Q: What does RPBE//rev-vdW-DF2 give for CH2NC(CH3)NC* + O* -> CHNC(CH3)NC* + OH* on Ni (111)?
A: The ΔE‡ from the separately adsorbed reactants is 1.31 eV.

Q: What does RPBE//rev-vdW-DF2 give for the reaction hfac* + HCOOH* → Hhfac* + HCOO* on Ru(0001) (Hhfac: hexafluoroacetylacetone (enol), hfac: hexafluoroacetylacetonate) (remark: a lower minimum lies just before the saddle)?
A: The ΔE‡ from the separately adsorbed reactants is 0.23 eV.

Task: estimate the rev-vdW-DF2 result for HCl(ads) + O(ads) → OH(ads) + Cl(ads) on Al/Sc-terminated Al3Sc(111) (remark: this method missed its lab check).
Answer: ΔE‡ from the separately adsorbed reactants 0.13 eV

Q: What does RPBE//rev-vdW-DF2 give for the reaction of adsorbed Al(CH3)2 with adsorbed WOCl4 to form adsorbed Al(CH3)2Cl and WOCl3 on W(110) (remark: the saddle is only one stage's, and another may be higher; the barrier may be too low, as DFT didn't follow the whole path; DFT didn't follow the whole path)?
A: The ΔE‡ from the separately adsorbed reactants is 0.47 eV.

Q: What does RPBE//rev-vdW-DF2 give for the surface step Si2H6* + Cl* ⟶ SiH3SiH2* + HCl* on NiSi2(111) terminated by Si?
A: The ΔE‡ from the separately adsorbed reactants is 1.54 eV.

Q: What does optB88-vdW//rev-vdW-DF2 give for the reaction Rh(acac)(cod)* + O* → Rh(cyclo[CH2CH2CHCHCH2CHCHCH])(acac)* + OH* on Rh(111) (acac: acetylacetonate, cod: 1,5-cyclooctadiene) (remark: the same calculation in rev-vdW-DF2 missed its lab check)?
A: The ΔE‡ from the separately adsorbed reactants is 1.83 eV.

Task: estimate the rev-vdW-DF2 result for the elementary step CoCl2* + SiI3* → CoCl* + SiClI3* on Co/Si-terminated CoSi(100) (remark: this method missed its lab check; only an estimate, as no saddle converged; further bonds break past the saddle).
Answer: ΔE‡ from the separately adsorbed reactants 0.68 eV

Task: estimate the r²SCAN+rVV10//rev-vdW-DF2 result for CH2C(O)O* + O* -> CHC(O)O* + OH* on Ir (211) (remark: the same calculation in rev-vdW-DF2 missed its lab check).
Answer: ΔE‡ from the separately adsorbed reactants 1.84 eV

Q: What does optB88-vdW//rev-vdW-DF2 give for MoO(CH3)Cl3* + H* -> MoOCl3* + CH4* on Mo (321) (remark: the same calculation in rev-vdW-DF2 missed its lab check; only an estimate, as no saddle converged; further bonds break past the saddle)?
A: The ΔE‡ from the separately adsorbed reactants is 0.88 eV.

Q: What does RPBE//rev-vdW-DF2 give for the reaction Ti(N(CH3)2)2Cl2* + AlH2* → Ti(N(CH3)2)2Cl* + AlH2Cl* on Al-terminated γ-TiAl(110)?
A: The ΔE‡ from the separately adsorbed reactants is 0.52 eV.

Task: estimate the optB88-vdW//rev-vdW-DF2 result for the reaction Mo((CH3)3CN)2(N(CH3)2)(NH)* + H* → Mo((CH3)3CN)2(NH)* + HN(CH3)2* on Mo/N-terminated β-Mo2N(001) (remark: the same calculation in rev-vdW-DF2 missed its lab check; the program warned about an electronic state; the saddle is only one stage's, and another may be higher; DFT didn't follow the whole path).
Answer: ΔE‡ from the separately adsorbed reactants 1.63 eV

Task: estimate the r²SCAN+rVV10//rev-vdW-DF2 result for the reaction TaH3Cp2* + H* → TaH3(Cp)* + CpH* on Si-terminated TaSi2(10-12) (remark: the same calculation in rev-vdW-DF2 missed its lab check; a lower path, on which other bonds change too, may exist; only an estimate, as no saddle converged; further bonds break past the saddle).
Answer: ΔE‡ from the separately adsorbed reactants 1.94 eV

Task: estimate the RPBE//rev-vdW-DF2 result for Co(CH2CHCH2)(ad) + H(ad) → Co(ad) + CH3CHCH2(ad) on Co(0001).
Answer: ΔE‡ from the separately adsorbed reactants 1.22 eV

Task: estimate the optB88-vdW//rev-vdW-DF2 result for the reaction SiCH3* + H* → CH4* + Si* on Si-terminated PtSi(011) (axes b < a < c) (remark: the same calculation in rev-vdW-DF2 missed its lab check).
Answer: ΔE‡ from the separately adsorbed reactants 2.07 eV

Task: estimate the RPBE//rev-vdW-DF2 result for the reaction TiCl4* + SiH3* → TiCl3* + SiH3Cl* on Si-terminated TiSi(210) (axes b < c < a).
Answer: ΔE‡ from the separately adsorbed reactants 0.81 eV

Task: estimate the optB88-vdW//rev-vdW-DF2 result for the surface step H2O* + Cl* ⟶ HCl* + OH* on Mo5Si3(110) terminated by Si (remark: the same calculation in rev-vdW-DF2 missed its lab check; the top lies below the separated reactants or products).
Answer: ΔE‡ from the separately adsorbed reactants 0.74 eV